PtTe2, In-for-Pt substitution in a sheet, 8.33% In substitution; GGA-PBEsol; computed widest band gap in the vicinity of the Fermi level: 0.689 eV; computed highest occupied to lowest unoccupied eigenvalue gap: 0.000 eV
SnGeSb2Te5 [Cm]; MACE-MPA-0 (machine-learned potential); E_form: -0.14 eV atom⁻¹
AlWNbC [P63mc], neutral Al-on-W antisite, 32-atom simulation cell, with respect to the elemental phases; GGA-PBEsol; ΔEf: 0.81 eV
hcp Y, (11-20) face, 3.6 Å thick; GGA-PBEsol; WF: 2.84 eV [expt.: Y (hcp, P63/mmc): work function = 3.1 eV (polycrystal)]
Hg2Cd4S3Se3 [P3m1], neutral interstitial Li atom, periodic cell with 36 atoms; r²SCAN (remark: doubtful: the moment doesn't fit the electron count, so bands are partly filled on this k-mesh); total magnetic moment per cell: 0.555 μ_B; largest single-site spin moment (m_max): 0.031 μ_B
Ga2InPAs2 [P3m1], Cd-for-In substitution, 1 out of 4; GGA-PBE; substitution energy E_sub: 0.55 eV
AlPdY [P31m], Li-for-Pd substitution (9-fold site), 1 out of 9; GGA-PBE; D(E) averaged from about 0.4 eV below to about 0.4 eV above EF: 0.676 states/eV per atom
hcp Cd, substitutional Al atom, 1 out of 36; GGA-PBEsol; cell parameter a: 2.908 Å; c lattice constant: 5.737 Å; ⟨dNN⟩ (dopant site, 12-fold coordination): 3.090 Å; relative change in volume per atom: -0.009 %
ZnMg4O5 [C2/m]; r²SCAN; computed widest band gap in the vicinity of the Fermi level: 4.311 eV; computed highest occupied to lowest unoccupied eigenvalue gap: 4.311 eV
ZnCd3S3Se [P3m1], neutral S-site vacancy (site 3 of 3), 32-atom simulation cell, with respect to the elemental phases; r²SCAN (remark: doubtful: it includes the strain energy of another functional's geometry); ΔEf: 3.38 eV
Sn4S7Se [P3m1]; PBE+D3(BJ); computed widest band gap in the vicinity of the Fermi level: 0.760 eV; computed highest occupied to lowest unoccupied eigenvalue gap: 0.760 eV
Sc2InN3 [Amm2], Zn-for-In substitution (site 1 of 2), 1 out of 4; GGA-PBEsol; cell parameter a: 4.516 Å; b-axis lattice constant: 3.707 Å; c lattice constant: 19.23 Å; ⟨dNN⟩ (dopant site, 5-fold coordination): 2.153 Å; relative change in volume per atom: -1.912 %
HfSSe, 2D sheet; HSEsol (remark: doubtful); electron affinity χ: 4.91 eV
Al3GaTi2Zr2 [P2/m]; AM05; D(E) averaged from about 0.4 eV below to about 0.4 eV above EF: 0.808 states/eV per atom
orthorhombic FeSe2, (100) face, 11.8 Å thick; SCAN; WF: 4.58 eV
SnGeSi2O8 [C2]; PBE0; computed band-gap energy: 6.03 eV
MgPbO2 [P4/nmm], (100) face, 6.4 Å thick; GGA-PBE; electron affinity χ: 3.39 eV
NbYO4 [P2/c], Lu-for-Y substitution, 1 out of 4; r²SCAN (remark: doubtful: it includes the strain energy of another functional's geometry); substitution energy E_sub: -0.09 eV
Zn2CdBeS4 [P3m1], neutral Cd-site vacancy, periodic cell with 32 atoms; GGA-PBEsol; mean outward NN displacement Δr around the defect: -0.250 Å; largest displacement magnitude among host-lattice atoms: 0.292 Å
Pt3Ge [C2/m], (010) face, 7.8 Å thick; GGA-PBE; WF: 5.24 eV
NbTiN2 [P3m1], (11-20) face, 4.8 Å thick; GGA-PBE; WF: 3.46 eV
Al3AsSb2 [P3m1], (11-20) surface, 6.4 Å film; HSE; ionization energy: 5.47 eV
AlIn3P3As [Cm]; GGA-PBE; cell parameter a: 7.216 Å; b-axis lattice constant: 4.168 Å; c lattice constant: 13.87 Å; ρ_calc: 4.359 g/cm3; average nearest-neighbor distance ⟨dNN⟩: 2.533 Å; mean bond length at the In site for 4-fold coordination: 2.579 Å
1T-HfSe2, 2D sheet, 3 layers thick; HSE; electron affinity χ: 4.89 eV